First-principles data

At the r2SCAN meta-GGA level, FeCo3B2 [Fmm2] shows an average bond length from Co to its 15 closest atoms of 2.464 Å.